We ran r2SCAN+D3(BJ) on HgI in Fm-3m and found that its ΔEf is -0.27 eV/atom. In experiments on Hg2I2 (yellow, I4/mmm), the formation enthalpy is -121 kJ/mol (298.16 K).
When Ge2InGaTe5 in P3m1 is calculated with PET-MAD-S 1.6 (machine-learned potential) (remark: doubtful: it includes the strain energy of another functional's geometry), the ΔEf is -0.18 eV/atom.